Calculations on BiAuF6 [Fm-3m] with DFT (PBEsol) (remark: doubtful: a missing or small moment may come from starting with too little spin, or none) yield a formation energy per atom of -1.59 eV per atom.

Calculations on CuLaSi3 [Fmm2] with DFT (PBEsol) yield an electronic density of states near the Fermi level (within about 0.4 eV) of 0.397 states/eV per atom.

Calculations on Zn4Au2Rh [I4/mmm] with DFT (PBEsol) (remark: without LO-TO splitting) yield a highest Γ-point phonon frequency of 233 cm⁻¹.

With hybrid DFT (HSE06), we obtain for ordered Mg0.5Zn0.5Te [Pmn21] a computed E_gap of 2.65 eV.

Calculations on ordered ZnS0.8Te0.2 [P3m1] (-1% uniaxial strain parallel to [1-100]) with HSE12s yield a computed minimum vertical band gap of 1.071 eV, an E_strain of 0.594 meV per atom and a stress along the uniaxial loading direction (positive for tension) of -0.875 GPa.

With MACE-MPA-0+D3(BJ) (machine-learned potential), we obtain for stannite-type InMn2CuSe4 (remark: without LO-TO splitting) a highest Γ-point phonon frequency of 208 cm⁻¹.

Calculations on Zr6C2N [P-31m] with LDA (VWN) yield an electronic density of states near the Fermi level (within about 0.2 eV) of 0.954 states/eV per atom.

Calculations on distrontium germanide [Fm-3m] (-1.5% uniaxial strain parallel to [111]) with DFT (PBEsol) yield an E_strain of 0.904 meV per atom and a stress along the uniaxial loading direction (positive for tension) of -0.535 GPa.

With M06-2X, we obtain for SnCdSiO5 [C2/c] (external pressure of 8 GPa) a computed minimum vertical band gap of 8.094 eV.

Calculations on ZrTiC [C2/m] with vdW-DF3-opt1 yield an electronic density of states near the Fermi level (within about 0.2 eV) of 0.612 states/eV per atom.

Calculations on CuSbSe [Pnma] with DFT (PBEsol) yield a bulk elastic modulus of 60 GPa.

Calculations on Au2In [Fd-3m] with PET-OMat-S (machine-learned potential) yield a modulus of rigidity (Hill average) of 12.50 GPa, a polycrystalline Young's modulus (Hill) of 35.78 GPa, a single-crystal elastic constant C11 of 91.68 GPa, a single-crystal elastic constant C12 of 83.95 GPa, a single-crystal elastic constant C44 of 25.94 GPa and a ν (Hill average) of 0.431.

Calculations on Cd2AsI [I-42d] with DFT (PBEsol) (remark: doubtful) yield a reciprocal of the direction-averaged inverse hole effective mass of 0.172 m_0.

Calculations on BiCaBO4 [C2/m] with TM yield an electron effective mass of 0.70 m_0.

With DFT (PBEsol), we obtain for AuPtRuV [Pmmm] a V/N of 14.5 Å³ per atom.

Calculations on AlPd2Ta [P4/mmm] with DFT (PBEsol) yield a single-crystal elastic constant C13 of 175.0 GPa, a single-crystal elastic constant C33 of 259.9 GPa, a single-crystal elastic constant C44 of 121.6 GPa, a ν (Hill average) of 0.328, an isotropic aggregate V_P of 5.102 km s⁻¹ and a polycrystalline transverse sound velocity of 2.583 km s⁻¹.